Q: What does DFT-LDA give for GaN:Be,Zr (25 and 25 cat%, respectively), layered hexagonal structure with the layers fixed flat (zero external stress, random alloy modelled by one Ga24Be12Zr12N48 SQS) (remark: not checked against measurements)?
A: The cell length a is 3.295 Å and the c-axis lattice parameter is 4.658 Å.

Q: What does HSE06 on r²SCAN geometries give for Ge (Fd-3m) with V on 1.56% of the Ge sites (6.8×10²⁰ cm⁻³) (periodic array of neutral dopants, at the undoped r2SCAN lattice, no spin-orbit coupling, conduction band edge taken at L) (remark: not checked against measurements)?
A: The mean energy of the fourth-lowest majority-spin V d level in the conduction band (above the valence band edge) is 1.69 eV, the bottom of the fourth-lowest majority-spin V d level in the conduction band (above the valence band edge) is 1.69 eV, the top of the fourth-lowest majority-spin V d level in the conduction band (above the valence band edge) is 1.69 eV, the filling of the fourth-lowest majority-spin V d level in the conduction band is 0.0 % and the share on V of the fourth-lowest majority-spin V d level in the conduction band is 30 %.

Task: estimate the GGA-PBEsol result for the band of the antisymmetric Si-O stretch of O bonded to two Si (one mode per cell) at the reacting site before the step O-SiMe3* + [AlMe2(OiPr)]2 → O-Al2Me3(OiPr)2* + SiMe4 (earlier: SiMe3(NMe2) binds at O-H and loses NMe2 as HNMe2) on SiO2(101) (α-cristobalite, 4.9 single silanols/nm²) (1.6 nm² supercell) (remark: such values missed their lab check in r2SCAN+rVV10).
Answer: harmonic vibrational frequency 1056 cm^-1

Task: estimate the rev-vdW-DF2 result for PCH3 adsorbed on Al/Cu-terminated η2-CuAl(001) (axes b < c < a) (remark: this method missed its lab check).
Answer: formation energy (gas-phase references: CH4, PH3, H2) -0.72 eV

Task: estimate the PBEsol on HSE06 geometries result for boron-site manganese in BN in F-43m (q = 0, S = 2, ~D2d) (remark: the ground state is unsure).
Answer: net unpaired spin on all boron atoms combined 0.26 electrons, net unpaired spin on all manganese atoms combined 3.25 electrons and net unpaired spin on all nitrogen atoms combined 0.49 electrons

Q: What does r²SCAN+rVV10 give for initially bare monoclinic WO3(001), after replacing 5.5 O per nm² by 2 F each (1.08 nm² cell) (remark: a rebuilt layer, which a real surface needn't reach)?
A: The N_broken (back bonds, per cell) is 2.

Q: What does RPBE ΔSCF on r²SCAN+rVV10 geometries give for a C atom (bonded to H and 2 C, and to 2 Co of the surface) of intact adsorbed benzotriazole on clean Co(0001) surface (θ = 1.19 nm⁻²) (remark: not checked against measurements)?
A: The core-level C 1s binding-energy shift (relative to C bonded to H and 2 C in gaseous benzotriazole, 1.38 and 1.40 Å from its heavy neighbours, after adding the adsorbate-free surface's work function) is -0.80 eV.

Task: estimate the r²SCAN-D4/SMD//B3LYP-D4 result for HF-mediated Ge–Si bond scission in the SiGe model cluster Ge(SiH3)(OH)2-SiH3 in water (explicit solvation by 6 further H2O, 1 mol dm⁻³ etchant, by an associative mechanism) (remark: this method missed its lab check).
Answer: Gibbs free energy of the product complex relative to the separated reactants at 25 °C -10.9 kJ mol⁻¹

Q: What does HSE06 ΔSCF on r²SCAN+rVV10 geometries give for a C atom (bonded to 3 H and Si; one of 3 alike) of intact adsorbed SiMe3(NMe2) on clean m-ZrO2(-111) (θ = 0.75 nm⁻²) (remark: not checked against measurements)?
A: The C 1s binding energy shift vs. C bound to 3 H and Si in gas-phase DMATMS is 0.17 eV.

Task: estimate the r²SCAN result for the sulfur-beryllium pair (S_O–Be_Ga) in beta-Ga2O3 in C2/m (charge +3, on the O site with 4 Ga at 1.87 to 2.07 Å and the Ga site with 6 O at 1.94 to 2.07 Å, atom: Be with 3 O at 1.58 to 1.65 Å and 1 S at 2.12 Å, part of the defect).
Answer: ground-state partial charge on beryllium from Bader analysis 1.72 e

Task: estimate the ωB97X-D3(BJ) result for the exit-channel complex of the gas-phase protolysis Al(N(CH3)2)3 + HBr ⟶ Al(N(CH3)2)2Br + HN(CH3)2 (singlet state).
Answer: H–N separation for the bond created by the reaction 1.02 Å and H-N MBO (bond formed on reaction) 0.94

Task: estimate the GGA-PBEsol result for Pca2₁ Hf0.75Zr0.25O2 with 6.25% Al on cation sites, compensated by vacancies on 1.56% of O sites (stress-free, one Hf23Zr7Al2O63 SQS, monodomain, 1 = long axis, 3 = polarization direction with fluorite as the nonpolar reference) (remark: not checked against measurements).
Answer: e33 -1.45 C m⁻², e31 -1.90 C m⁻², e32 -1.64 C m⁻², e15 -0.41 C m⁻² and e24 0.87 C m⁻²

Task: estimate the GGA-PBEsol result for a (001) superlattice of anatase TiO2 and SnO2 (1 and 1 cation planes in turn, stress-free, space group I-4m2, the ideal anatase cell's axes a ≤ b) (remark: the same calculation in r2SCAN+rVV10 missed its lab check).
Answer: ratio of the soft-mode dielectric strength to the ionic permittivity along a 0.72 and soft-mode fraction of the ionic dielectric constant along b 0.72

Task: estimate the ωB97M-V//ωB97X-D3(BJ) result for formation of the OAc⁻ fragment ion from gas-phase Sc(OAc)3⁻ by neutral loss of Sc(OAc)2 (remark: not checked against measurements; the ion is at best metastable).
Answer: E_diss at 0 K 2.27 eV

Q: What does HSE give for interstitial C near the interface of HfO2/SiO2 on Si(001) (model 2) (0.1 Å into the amorphous SiO2 from interface 3, the second interface of SiO2 with HfO2, bonded to 2 O + 1 Si at charge +2, bonded to 1 Hf + 1 O + 1 Si at charge -1) (remark: one site in one model)?
A: The net spin moment, q = +1 is 1 μB, the d_min of the C atom (bond to O, q = +1) is 1.362 Å, the IAO charge on the carbon atom (q = +1) is 0.01 e and the largest local magnetic moment by Hirshfeld analysis, on C, charge state +1 is 0.51 μB.

Q: What does TASK give for a near-interface V_Ga at Al2O3/Ga-terminated GaAs(001) (9.0 Å into the GaAs from interface 2, the lower cation-terminated (001) face of GaAs against Al2O3, at a site bonded to 4 As) (remark: one site in one model; a metastable level in HSE06; the defect moves or rebonds away from this site; not converged with the cell's size; the same calculation in HSE06 missed its lab check)?
A: The E(+1/0) − EV, with EV of GaAs is 0.92 eV and the E(+1/-1) − EV, with EV of GaAs is 0.22 eV.

Q: What does HSE give for the Si-site vacancy in the interface region of SiO2 on a 4H-SiC(1-100) substrate (interface 2, 5.6 Å deep in SiC (4H polytype), site with C coordination number 4) (remark: one site in one model; the defect moves or rebonds away from this site; this method missed its lab check)?
A: The C-13 Fermi contact hyperfine constant A_iso of the most spin-polarized atom, charge state +1 is 125.3 MHz.

Q: What does HSE06 ΔSCF give for an O atom (bonded to 1 H at 0.97 Å and 2 In at 2.09 to 2.18 Å; bonded to the added H; 2.7 Å into the amorphous In2O3 from the interface) at interstitial H (charge +1; 2.1 Å into the amorphous In2O3 from the interface) in a stack of amorphous In2O3 capped with amorphous HfO2 (remark: atoms' shifts narrowly missed their lab check; one small model of the interface)?
A: The O 1s CLS vs. the same atom with the defect absent is 1.85 eV.

Task: estimate the DD-PBE0 on HSE06 geometries result for the zirconium-hafnium pair (Zr_Al–Hf_Al) in alpha-Al2O3 (charge -1, spin 1/2, about C1 symmetry, nucleus: Hf with 6 O at 2.06 to 2.21 Å, part of the defect, 2.56 Å from the atom with the most spin).
Answer: N↑ − N↓ in the atom's Voronoi cell 0.270 electrons

Q: What does TASK on r²SCAN+rVV10 geometries give for 2H-WSe2 (space group P63/mmc) with Sn replacing 4.17% of the W atoms (6.7×10²⁰ cm⁻³) (bulk layered crystal, ordered array of neutral dopants, lattice fixed at undoped r2SCAN+rVV10, site symmetry -6m2, no SOC) (remark: not checked against measurements; another form is close in energy, and other methods may prefer it)?
A: The total moment μ_tot per dopant is 2 μB, the atom-resolved magnetic moment M(Sn) is 0.01 μB and the contribution of Sn's neighbours to the magnetic moment is 0.00 μB.

Q: What does r²SCAN+rVV10 give for a short-circuited TiN(111)/Hf0.5Zr0.5O2(001)/TiN(111) capacitor with a polar Pca2_1 film and Ti-terminated electrodes (8 cation planes thick, ordered alloy, rock-salt TiN strained to fit the film, abrupt single-domain model, polarization counted from cubic fluorite, polarized from bottom to top, with one added H atom between cation planes 5 and 6 from the bottom, one per 79 Å², neutral cell, planes counted from the interface that the polarization points away from) (remark: not checked against measurements; the film became distorted at an interface)?
A: The average cation charge from Bader analysis in cation layer 1 is 2.21 e, the average cation charge from Bader analysis in cation layer 2 is 2.67 e, the average cation charge from Bader analysis in cation layer 3 is 2.67 e, the average cation charge from Bader analysis in cation layer 4 is 2.67 e, the average cation charge from Bader analysis in cation layer 5 is 2.66 e and the average cation charge from Bader analysis in cation layer 6 is 2.64 e.

Q: What does rev-vdW-DF2 give for solid Cr(C4H6)(CO)4 (C4H6 has SMILES C=CC=C) (molecular crystal, space group P-1, 2 formula units per primitive cell) (remark: this method missed its lab check on differences between like compounds)?
A: The ZPE correction to the sublimation energy is -3.7 kJ mol⁻¹.

Q: What does r²SCAN give for an O atom (bonded to 1 Ga and 2 Zn; to 1 Ga and 3 Zn without the defect; 2.66 Å from the defect) at an O vacancy (charge +2; the missing O was bonded to 4 Zn; nearest metals Zn at 2.4 Å, Zn at 2.5 Å, Zn at 2.7 Å, Zn at 2.8 Å and Zn at 3.2 Å) in a-Ga-Zn-O (cation ratio Ga:Zn = 1:2) (remark: not checked against measurements; a learned potential made the glass; without the cell's charged background, about 0.2 eV higher per unit of positive charge; with the core hole its sign may differ)?
A: The O 1s XPS binding energy shift (initial-state approximation) referenced to the mean of all O sites in the defect-free film is 0.06 eV and the initial-state chemical shift of the O 1s XPS binding energy from the same atom's defect-free value is 0.02 eV.

Task: estimate the transition-state theory on PBEsol with r²SCAN+rVV10's prefactor result for a single Al adatom at an A-type step on Al(111) with Cu in every other edge site (remark: the same calculation in r2SCAN+rVV10 missed its lab check on barriers; the added element's arrangement is assumed; only a scale, as the barrier is under 3 kT).
Answer: intralayer hop rate per path on the terrace, 100 °C 2.4e+11 s⁻¹, intralayer hop rate per path on the terrace, 250 °C 5.1e+11 s⁻¹ and intralayer hop rate per path on the terrace, 400 °C 7.8e+11 s⁻¹

Q: What does binary-encounter-Bethe (BEB) theory on G0W0 levels//ωB97X-D3(BJ) give for gaseous SnFBr (name: bromofluorotin) (remark: this method missed its lab check)?
A: The peak electron-impact TICS is 9.26 Å².

Task: estimate the harmonic transition-state theory on optB88-vdW//rev-vdW-DF2 result for the reaction Sc(MeCp)3* → Sc(cyclo[C(CH2)CHCHCHCH])(MeCp)2* + H* on Al/Sc-terminated Al3Sc(111) precovered with 6.9 H per nm² (2.03 nm² surface supercell) (remark: the same calculation in rev-vdW-DF2 missed its lab check on clean surfaces' barriers; the surface itself rearranges; the barrier may be too high, as the path starts above the reactants' lowest state; the search may have missed a lower arrangement of the layer; may be too fast, as any rise to the separated fragments isn't counted).
Answer: lg(k_fwd/s⁻¹) at 200 °C -0.3, lg(k_fwd/s⁻¹) at 300 °C 2.0 and lg(k_fwd/s⁻¹) at 400 °C 3.6

Q: What does HSE06-D3//r²SCAN+rVV10 give for HCOOH adsorbed on fluorinated rutile SnO2(110) with 4.7 terminal and 4.7 bridging F per nm² (molecular adsorption, coverage 0.78 nm⁻²) (remark: not checked against measurements; depends on the slab's thickness)?
A: The adsorption energy (negative if bound) is -0.60 eV.

Q: What does rev-vdW-DF2 give for an ordered monolayer of the amine C12H27N (R-NH2 → RNH2*, R = dodecyl) on adsorbate-free MgO(100) (4.55 × 10¹⁴ molecules/cm², 2 per cell) (remark: this kind of calculation missed its lab check; such tilts were far too large)?
A: The average angle between the molecular tails and the surface normal is 39 deg.

Q: What does r²SCAN+rVV10 give for the band of the C-H stretch of CH bonded to two C (5 modes per cell) at the reacting site after the step N-H* + SiPh(OMe)3 → N-SiPh(OMe)2* + MeOH on β-Si3N4(0001) with 6.0 NH2 and 6.0 NH per nm² (1.5 nm² cell) (remark: the product may have lower forms)?
A: The avg. bond length (stretching bonds) is 1.086 Å and the interatomic force constant along the bond axis, from the Cartesian Hessian is 31.8 eV/Å².

Task: estimate the HSE result for boron-site scandium in cubic BAs in F-43m (μ_tot(q = +1) = 1 μB, μ_tot(q = 0) = 0 μB) (remark: it has rearranged away from the named sites; from an extrapolated curve; such values missed their lab check).
Answer: Franck–Condon relaxation energy in charge state +1 after a vertical transition from charge state 0 0.44 eV and Huang–Rhys factor on the q = +1 potential energy surface, starting from the q = 0 structure 26

Q: What does CCSD(T)//ωB97X-D3(BJ) give for the gas-phase dissociative electron attachment e⁻ + MoOCl(NEtMe) → MoOCl⁻ + NEtMe (remark: not checked against measurements; some of this molecule's thresholds have a large triples correction; a ground state's spin is unsure)?
A: The Eth (thermochemical, 0 K) is 1.93 eV.

Q: What does PBEsol on HSE06 geometries give for aluminum-site sodium in 2H-AlN (charge -1, spin 1/2, about Cs symmetry, nucleus: N with 3 Al at 1.88 to 1.91 Å and 1 Na at 2.22 Å, with the most spin)?
A: The ¹⁴N isotropic hyperfine coupling constant is 12.3 MHz, the nitrogen-14 anisotropic hyperfine parameter (A∥ − a)/2 is 25.6 MHz, the CQ(¹⁴N) is 3.49 MHz and the N↑ − N↓ in the atom's Voronoi cell is 0.550 electrons.